DFT results

According to PBEsol on r2SCAN geometries, interstitial Pt in amorphous Ti<sub>42</sub>Si<sub>8</sub>N<sub>50</sub> (relaxation started from the biggest holes in the network, averaged over sites) (remark: the same calculation in r2SCAN missed its lab check; a learned potential made the glass; the glass settled further at some sites; single hops understate the barrier to diffusion) has a barrier of the easiest single hop of 1.64 eV and a solution energy at the easiest hop's saddle (against bulk Pt) of 1.14 eV. According to r²SCAN, interstitial V in amorphous Ni<sub>50</sub>Zr<sub>50</sub> (relaxation started from the biggest holes in the network, averaged over sites) (remark: this method missed its lab check; a learned potential made the glass; single hops understate the barrier to diffusion) has a barrier of the easiest single hop of 1.00 eV.